Computed values

## InGaZnO4 (P2/m), Hf on In's site next to interstitial O, Ga and Zn ordered in rows, charge +2, spin 1/2, on the In site with 6 O at a mean 2.19 Å, about Cs symmetry, nucleus: O with 1 O at 1.32 Å and 2 In at 2.26 to 2.27 Å, part of the defect, 1.32 Å from the atom with the most spin
HSE results
principal ¹⁷O hyperfine value (smallest in size): 36.5 MHz
principal ¹⁷O hyperfine value (middle in size): 40.2 MHz
principal ¹⁷O hyperfine value (largest in size): -172 MHz
core-polarization part of the isotropic ¹⁷O hyperfine coupling: 56.7 MHz

## clean molybdenum (110) surface, reaction [C5H4N]* + Ru(EtCp)2 → EtCp* + [C5H4N]Ru(EtCp)* (Ru(EtCp)2 = bis(ethylcyclopentadienyl)ruthenium) at a full inhibitor layer of pyridine (bound by pyridine → C5H4N* + ½ H2; 4.6 per nm²), less one molecule per cell,, 10 Pa gas pressure, 1.54 nm² cell
transition-state theory on rev-vdW-DF2//r2SCAN+rVV10 results
remark: not checked against measurements; from a constrained structure, not a true saddle; with estimated vibrations
log10 of the rate constant of the reaction from the adsorbed state in s⁻¹ (250 °C): -21.3

## alpha-quartz O$_2$Si (P3$_2$21), complex formed by a N dopant on an O site and a C dopant on an O site (N$_\text{O}$–C$_\text{O}$), charge +1, C1 symmetry, atom: the defect's N, with 1 C and 2 Si as neighbours
r²SCAN results
on-site force constant (stiffest axis, with all other atoms held): 51.4 eV/Å²
on-site force constant (middle axis, with all other atoms held): 27.4 eV/Å²
on-site force constant (softest axis, with all other atoms held): 11.7 eV/Å²

## gaseous TaH2F, name: fluorodihydridotantalum
r2SCAN-D4//ωB97X-D3(BJ) results
remark: not checked against measurements
vertical ionization energy: 8.24 eV
adiabatic ionization energy: 7.90 eV
vertical electron affinity: 0.62 eV

## (Zn, W) co-doped anatase TiO$_2$ (1 Zn_Ti + 1 W_Ti in 8 f.u.), lowest-energy configuration found, relaxed to zero stress, space group P-42m, parent anatase axes with a ≤ b, single domain at 0 K and constant strain
r2SCAN+rVV10 with PBEsol's Born charges and ε∞ results
remark: this method missed its lab check
permittivity between fields of ±1 MV/cm (along b): 49.0
polarization induced by 1 MV/cm (along b): 4.25 μC/cm²
energy density stored at 1 MV/cm (along b): 2.11 J/cm³

## bare Ru(0001), reaction Hf(NEtMe)4 → C12H31HfN4* + H* (by C-H scission; Hf(NEtMe)4 = tetrakis(ethylmethylamido)hafnium), 1.01 nm² cell
optB88-vdW//r2SCAN+rVV10 results
remark: r2SCAN+rVV10 missed its lab check on barriers; crowded by its periodic images
activation barrier (from the adsorbed state): 0.47 eV
transition-state energy (relative to the separated reactants): -2.62 eV

## amorphous MoO$_3$ with an OH density of 4.1 nm⁻², as a model of native Mo oxide, reaction Hf(NO3)4 → Hf(NO3)3* + NO3*, supercell area of 1.46 nm²
optB88-vdW//r2SCAN+rVV10 results
remark: not checked against measurements; one patch of a glass that a learned potential made
reaction energy (from the separated reactants to the adsorbed products): 0.02 eV

## F_O in amorphous Ga-Zn oxide (Ga:Zn = 1:5), on a fourfold-coordinated O site with Zn neighbors at 1.96, 2.00, 2.02 and 2.03 Å in the defect-free host
DD-PBE0 results
remark: a learned potential made the glass; not checked against measurements; one site in one model; the ion has left its site, so it's more like an interstitial near a neutral vacancy
transition level below conduction band (+1/-1): -0.11 eV

## the gas-phase ligand exchange Ru(C2H5)Cp(CO)2 + AlH3 → RuHCp(CO)2 + AlH2(C2H5)
ωB97X-D3(BJ) results
Ru-C distance (reacting bond in the first reactant): 2.13 Å
Ru-C Mayer bond order (reacting bond in the first reactant): 0.91
Hirshfeld charge on the Ru in the first reactant: 0.33 e
Al-H distance (reacting bond in the second reactant): 1.59 Å
Al-H Mayer bond order (reacting bond in the second reactant): 0.95
Hirshfeld charge on the Al in the second reactant: 0.49 e

## amorphous In-Ga-Zn oxide (In:Ga:Zn = 2:1:2), O atom (bonded to 2 In, 1 Ga and 1 Zn at 1.93 to 2.28 Å), defect-free, quenched sample 2
r2SCAN with semicore states results
remark: such values missed their lab check; a learned potential made the glass; the sign means little, as η is near 1
quadrupole coupling C_Q of ¹⁷O: -2.28 MHz

## AlCu (C2/m), missing Al atom (v$_\text{Al}$), Al 2d site, unit cell with β = 125°
r2SCAN + dilute-defect thermodynamics results
remark: not checked against measurements
effective formation energy at low temperature (stoichiometric crystal): 1.05 eV

## zinc-blende AsGa, Zn interstitial defect (Zn$_\text{i}$), q = +2, n$_{def}$ = 1 × 10²⁰ cm⁻³, no scattering by free carriers
r2SCAN + T-matrix and Boltzmann transport results
remark: this method missed its lab check on dopants that give free carriers; the defect's scattering is probably a little low
mean phonon-defect scattering rate from the force-constant change alone (0.5 THz): 0.012 ns⁻¹
mean phonon-defect scattering rate from the force-constant change alone (1 THz): 0.28 ns⁻¹
mean phonon-defect scattering rate from the force-constant change alone (1.5 THz): 4.3 ns⁻¹
mean phonon-defect scattering rate from the force-constant change alone (2 THz): 61 ns⁻¹
mean phonon-defect scattering rate from the force-constant change alone (3 THz): 30 ns⁻¹
mean phonon-defect scattering rate from the force-constant change alone (4 THz): 86 ns⁻¹